Within PET-OMAD-S+D3(BJ) (machine-learned potential), Ga2Cd4AgCuSe8 (space group Pm) is found to have a cell volume per atom of 24.5 Å³/atom.
Sr6AgMg (space group Fmmm) was studied in r2SCAN, where its cell volume per atom equals 44.4 Å³/atom.
Within PET-OMat-S (machine-learned potential), Pt5Cr (space group P4/mmm) is found to have a cell volume per atom of 14.9 Å³/atom.
Within PBEsol, InAg2Au3 (space group Pmmn) is found to have a cell volume per atom of 17.5 Å³/atom.
Within r2SCAN, KGeTe3 (space group P-1) is found to have a cell volume per atom of 37.1 Å³/atom.
Within HISS, PdCaSeO6 (space group P312) is found to have a cell volume per atom of 11.8 Å³/atom.
IrSr (space group Pnma) was studied in PBEsol, where its cell volume per atom equals 27.1 Å³/atom.
Sm6O6TeS2 (space group P-31m) was studied in PBEsol, where its cell volume per atom equals 17.9 Å³/atom.
Within PET-OMat-S (machine-learned potential), Ga2ZnS2Te2 (space group P1) is found to have a cell volume per atom of 26.6 Å³/atom.
Within PBEsol, MoTa5 (space group Cmmm) is found to have a cell volume per atom of 17.2 Å³/atom.
Zr2S3OI4 (space group P1) was studied in HSE06+D3, where its cell volume per atom equals 30.6 Å³/atom.
Within r2SCAN, Cu3V (space group I4/mmm) is found to have a cell volume per atom of 11.9 Å³/atom.